Computed values

* OsTbB2 in Pnma: r2SCAN C11 369 GPa, C12 94.8 GPa, C13 139 GPa, C22 425 GPa, C23 156 GPa, C33 381 GPa
* Ca2Pd2Ga in Immm: r2SCAN imaginary dielectric function ε2 (interband only) at 3 eV 5.8, imaginary dielectric function ε2 (interband only) at 5 eV 4.8
* Sn2InBa3O9 in P-3m1: r2SCAN ρλ along the worst axis 77.4 ×10⁻¹⁶ Ω m², current spin polarization -100 %
* Heusler AlTiRu2 in Fm-3m: r2SCAN ωp 4.86 eV, Fermi velocity vF (rms) 3.77 ×10⁵ m/s, resistivity–mean free path product (ρλ) 8.32 ×10⁻¹⁶ Ω m²
* Al4NiCa in Cmcm: r2SCAN ΔHf -0.43 eV per atom
* GeTa2Te4 in P21/c: r2SCAN+rVV10 Ge-4s N(EF) per eV per Ge atom 0.007, Ge-4p N(EF) per eV per Ge atom 0.008, Ta-5d N(EF) per eV per Ta atom 0.063, Te-5s N(EF) per eV per Te atom 0.001, Te-5p N(EF) per eV per Te atom 0.013
* KRbGeI4 in I4mm: r2SCAN+rVV10 nearest-neighbour Ge–I distance 2.89 Å, nearest-neighbour K–I distance 3.49 Å, nearest-neighbour Rb–I distance 3.55 Å
* Zr2TiPtN in P4/mmm: r2SCAN size of the Ti NMR quadrupolar coupling CQ 59.7 MHz, position of the highest-frequency peak in the titanium NQR spectrum 12.8 MHz, Vzz at the N nucleus -0.97 ×10²¹ V/m², nitrogen electric field gradient (EFG) asymmetry parameter 0.00, size of the N NMR quadrupolar coupling CQ 0.480 MHz, position of the highest-frequency peak in the nitrogen NQR spectrum 0.360 MHz
* Co6ScGe6 in Imm2: r2SCAN Ge 4p PDOS per atom integrated over occupied states 2.9, EF-referenced center of mass of the occupied Ge 4p partial DOS -4.30 eV
* V4InC2P in P-6m2: r2SCAN ωp 3.10 eV, Fermi velocity vF (rms) 2.84 ×10⁵ m/s, resistivity–mean free path product (ρλ) 16.0 ×10⁻¹⁶ Ω m², ħω_p,min 2.38 eV, maximum plasma frequency 3.40 eV, ρλ along the most favorable axis 13.4 ×10⁻¹⁶ Ω m²
* IrGa5 in I4/mcm: r2SCAN G 41.5 GPa, E 110 GPa, Poisson's coefficient ν 0.33, ρ_calc 8.87 g/cc, K 99.2 GPa, A^U 1.4
* Ag2TlAsO4 in I-42m: r2SCAN n-type DOS effective mass 1.5 m₀, conduction band effective density of states Nc at 300 K 4.5e+19 cm⁻³, E_CB2 − E_CB1 2.15 eV, hole effective mass mp* 1.4 m₀, DOS effective mass m*_DOS (holes) 1.4 m₀, effective valence band density of states (300 K) 4.2e+19 cm⁻³
* Hf2C in R-3m: r2SCAN average Bader charge of Hf 1.18 e, average Bader charge of C -2.36 e
* Tl2NaSbO6 in R3: r2SCAN ΔHf -1.26 eV per atom
* NpP2BrO8 in P-1, Np-237 Moessbauer spectrometry: r2SCAN chemical isomer shift of neptunium with respect to NpAl2 -36 mm/s
* RhLi4H5 in I4/mmm: r2SCAN L* 58, colour parameter a* 10, b* 26, C*ab 28